Computed values

formula & space group & theory & bulk modulus B [GPa] \\
\hline
BaCuGe$_{2}$ & R$\bar{3}$m & MACE-MPA-0 (machine-learned potential) & 50 \\
Ti$_{2}$N$_{2}$Se & P$\bar{3}$m1 & PBEsol & 164 \\
SrPb$_{3}$Po$_{4}$ & Pm$\bar{3}$m & HSE06 & 38 \\
K$_{4}$Na$_{2}$AsBi & P$\bar{6}$m2 & PET-MAD-S 1.6 (machine-learned potential) & 14 \\
CdTiN2 & I-42d & r2SCAN & 151 \\
Al$_{2}$TeS$_{4}$ & C2/m & HSE06+D3 & 15 \\
RuNiGe$_{2}$Si$_{2}$ & R$\bar{3}$m & SevenNet-l3i5 (machine-learned potential) & 146 \\
TiCuNiGa & F$\bar{4}$3m & PET-OMat-S (machine-learned potential) & 151 \\
Co$_{4}$PtFe$_{4}$ & I4/mmm & MACE-MPA-0 (machine-learned potential) & 169 \\
Sc2RuCu & Fm-3m & HSE06 & 122 \\
TiCoGe & P63/mmc & PBEsol & 183 \\
KGeP & R3m & PBEsol & 39 \\